Calculated properties

Crystal, Space group, Case, Theory, Remark, Result
monoclinic FeNi5B4, C2/m, -, PBEsol, -, average volume per atom 8.4 Å^3/atom
tetragonal In4SbTe3(100), I4/mmm, 6.1 Å thick layer, HSE06, -, density of electronic states g(E) within roughly 0.2 eV on either side of the Fermi level 0.242 states/eV per atom
rhombohedral Ge4C, R-3m, "Ge-site Al (site 3 of 4), sublattice concentration 1/24", PBEsol, -, unit-cell parameter a 3.680 angstrom; lattice parameter c 46.48 angstrom; average distance from the impurity site to the 4 nearest atoms 2.279 angstrom; volumetric strain based on volume per atom -0.927 %
rhombohedral Y4Zn3Ga, R-3m, -, PBEsol, -, Debye characteristic temperature from elastic data 302.5 K
tetragonal Ba2Pd4ZnAs3, P-4m2, "neutral As antisite on the Pd site (site 1 of 3), 30-atom host supercell", LDA, -, density of electronic states g(E) within roughly 0.4 eV on either side of the Fermi level 0.461 states/eV per atom
layered hexagonal MgMoN2, -, "Mo-site Ga, doped with 25% gallium", r2SCAN, "doubtful: the cells may differ in a second way, such as a distortion that only some of them made, so their differences needn't come from the stated change", unit-cell parameter a 2.924 angstrom; lattice parameter c 10.51 angstrom; average distance from the impurity site to the 6 nearest atoms 2.084 angstrom; volumetric strain based on volume per atom 0.499 %
Sr3Hf2O7, Ccce, "S substituting for O (site 2 of 3), 1 in 14", MACE-MPA-0 (machine-learned potential), -, substitution energy E_sub 2.61 eV
orthorhombic Mg2Pt3Al, Cmmm, "Mg-site Li (site 3 of 3), sublattice concentration 1/12", r2SCAN, -, density of electronic states g(E) within roughly 0.4 eV on either side of the Fermi level 0.205 states/eV per atom
tetragonal SrMg2PtGa(100), I4mm, 8.7 Å thick layer, r²SCAN+SOC, -, work function 3.38 eV
orthorhombic NbFeGe(010), Pnma, 7.6 Å thick layer, vdW-DF, -, density of electronic states g(E) within roughly 0.2 eV on either side of the Fermi level 0.862 states/eV per atom; degree of spin polarisation around EF -10.63 %; largest on-site spin moment 2.625 μ_B
rhombohedral Na2TaBiO6, R3, "Bi-site Ge, sublattice concentration 1/4", HISS, doubtful, total magnetic moment per cell 0.500 μ_B; largest on-site spin moment 0.060 μ_B
RbGeBr2I, P21/m, "Te substituting for I, 1 in 6", LDA, "doubtful: the cells may differ in a second way, such as a distortion that only some of them made, so their differences needn't come from the stated change", calculated maximum gap around the Fermi energy 1.169 eV
tetragonal MgPd14In, P4/mmm, "neutral Pd vacancy (site 1 of 5), 32-atom supercell, elemental reference states", r2SCAN, -, E_form 1.42 eV
trigonal SrAu2Ga2Sn, P-3m1, -, PET-OMat-S (machine-learned potential), -, Hill shear modulus 14.80 GPa; Hill-averaged Young's modulus 40.45 GPa; elastic modulus C11 92.66 GPa; elastic modulus C12 59.44 GPa; elastic modulus C13 38.12 GPa; elastic modulus C33 47.09 GPa
hexagonal Ta2BP, P63/mmc, "neutral P vacancy, 32-atom host supercell", HSE03, -, density of electronic states g(E) within roughly 0.4 eV on either side of the Fermi level 0.239 states/eV per atom
trigonal La2Pd6Sn(10-11), P-3m1, 11.6 Å thick layer, HSE06, -, calculated band-gap energy 0.00 eV